Computed values

[revPBE+D3(BJ)] zinc-blende ZnO: GH = 35.47 GPa, Hill Young's modulus EH = 97.75 GPa, c11 = 155.5 GPa, c12 = 122.6 GPa, c44 = 59.02 GPa; vs expt.: ZnO (P63mc): shear modulus 45.5 GPa (single crystal, 298 K), Young's modulus 123.5 GPa (bulk reference value, conventional grain size)